PdTe5 in P-3m1, No. 164 | DFT-r2SCAN | volume 28.7 Å³/atom
Ti36H in P-3m1, No. 164, NM calculation | r2SCAN+rVV10 | volume 16.7 Å³/atom
As2Te2S in R-3m, Cr on As's site | the study of a defect in HSE06 (with r2SCAN+rVV10's lattice and size correction) | defect's acceptor level by HSE06, above the valence-band top 0.97 eV | defect's deepest level by HSE06, from the nearer band edge 0.03 eV
BiLuSrBaO6 in Pc, No. 7, (11-1)-oriented surface | r2SCAN+rVV10 | surface energy 1.28 J/m2
Al4La in I4/mmm, No. 139, (101)-oriented surface | r2SCAN+rVV10 | work function 3.27 eV
GaFe7 in I4/mmm, No. 139, (100)-oriented surface | the study of a molecule's splitting in DFT (r2SCAN, on a path from the gas that only a learned potential relaxed) (remark: on (100)) | barrier to splitting gaseous H2 in r2SCAN 0 eV
ZnC4H2O4·2H2O in Cc | r2SCAN+rVV10 | net moment 0.00 μB/atom
CrMgO4 in Cmcm, No. 63 | DFT-r2SCAN | electronic permittivity by r2SCAN 3.49
La3Si2O7Cl3 in P21, No. 4 | DFT-r2SCAN | energy of formation -3.32 eV/atom
ordered Sn0.25Si0.75 in P-4m2, No. 115 | r2SCAN+rVV10 | density 3.62 g/cm³ | energy above competing phases 122 meV/atom | cohesive energy 4.36 eV/atom
Tl2Zn3F8 in C2/m | r2SCAN+rVV10 | shear modulus 11 GPa | Young's modulus 31 GPa
Ag2CrF8 in P21/c | DFT-r2SCAN | largest atomic moment 1.56 μB | magnetisation 0.00 T | lead of parallel spins over the best other order -42 meV per magnetic atom
CuPdCa3 in P21/m, No. 11, (001)-oriented surface | DFT-r2SCAN | surface energy 0.67 J/m2
VBi17Y6O36 in P1, No. 1 | DFT-r2SCAN | density 7.66 g/cm³ | cohesive energy 4.76 eV/atom
ordered Mg0.5Hg0.5SiP2 in I-4, No. 82 | r2SCAN+rVV10 | net moment 0.00 μB/atom
W7Sr24SbO48 in P-1, No. 2 | r2SCANh | energy of formation -2.91 eV/atom